Calculated properties

r2SCAN shifted to the HSE06 gap gives scheelite VGdO4 a static refractive index n(0) of 2.18, a high-frequency dielectric constant of 4.75, a n(589 nm) of 2.25, a double refraction at long wavelengths of 0.101, a Δn at 589 nm of 0.113 and a V_d of 25.
r2SCAN+rVV10 shifted to the HSE06 gap predicts that C12H14Br2N2O4Zn (P-1) has a static refractive index n(0) of 1.77, a high-frequency dielectric constant of 3.15, a n(589 nm) of 1.82, a double refraction at long wavelengths of 0.100, a Δn at 589 nm of 0.113 and a V_d of 21.
r2SCAN shifted to the HSE06 gap predicts that CdSO3 (P21/c) has a static refractive index n(0) of 1.81, a high-frequency dielectric constant of 3.26, a n(589 nm) of 1.83, a double refraction at long wavelengths of 0.052, a Δn at 589 nm of 0.051 and a V_d of 41.
r2SCAN+rVV10 shifted to the HSE06 gap predicts that Tl2BeSnTe4 (I-42m) has a static refractive index n(0) of 3.46, a high-frequency dielectric constant of 12.0, a n(589 nm) of 4.28, a double refraction at long wavelengths of 0.252, a Δn at 589 nm of 1.134 and a photon energy hν at the 1 per micron onset of direct absorption of 1.33 eV.
r2SCAN+U shifted to the HSE06 gap predicts that WNiMg2O6 (R3) has a static refractive index n(0) of 2.10, a high-frequency dielectric constant of 4.40, a n(589 nm) of 2.17, a double refraction at long wavelengths of 0.002, a Δn at 589 nm of 0.005 and a V_d of 21.
r2SCAN+rVV10 shifted to the HSE06 gap gives BePbTl2Cl6 (R3) a static refractive index n(0) of 1.88, a high-frequency dielectric constant of 3.55, a n(589 nm) of 1.93, a double refraction at long wavelengths of 0.057, a Δn at 589 nm of 0.061 and a V_d of 25.
r2SCAN+U shifted to the HSE06 gap predicts that wakefieldite (VCeO4) has a static refractive index n(0) of 2.07, a high-frequency dielectric constant of 4.28, a n(589 nm) of 2.20, a double refraction at long wavelengths of 0.201, a Δn at 589 nm of 0.239 and a photon energy hν at the 1 per micron onset of direct absorption of 2.48 eV.
r2SCAN+rVV10 shifted to the HSE06 gap gives C10H14Cl2MnN2O2 (P-1) a static refractive index n(0) of 1.70, a high-frequency dielectric constant of 2.90, a n(589 nm) of 1.73, a double refraction at long wavelengths of 0.210, a Δn at 589 nm of 0.226 and a V_d of 37.
r2SCAN shifted to the HSE06 gap predicts that PtPbF6 (R-3m) has a static refractive index n(0) of 1.81, a high-frequency dielectric constant of 3.27, a n(589 nm) of 1.84, a double refraction at long wavelengths of 0.071, a Δn at 589 nm of 0.074 and a V_d of 40.
r2SCAN shifted to the HSE06 gap predicts that HfNaCsO3 (Cmcm) has a static refractive index n(0) of 1.80, a high-frequency dielectric constant of 3.23, a n(589 nm) of 1.82, a double refraction at long wavelengths of 0.071, a Δn at 589 nm of 0.075 and a V_d of 45.
r2SCAN shifted to the HSE06 gap gives CaCsPO4 (P21/m) a static refractive index n(0) of 1.62, a high-frequency dielectric constant of 2.61, a n(589 nm) of 1.63, a double refraction at long wavelengths of 0.016, a Δn at 589 nm of 0.016 and a V_d of 68.
r2SCAN+rVV10 shifted to the HSE06 gap gives HgTl2SiS4 (I-42m) a static refractive index n(0) of 2.73, a high-frequency dielectric constant of 7.46, a n(589 nm) of 3.08, a double refraction at long wavelengths of 0.214, a Δn at 589 nm of 0.213 and a photon energy hν at the 1 per micron onset of direct absorption of 2.44 eV.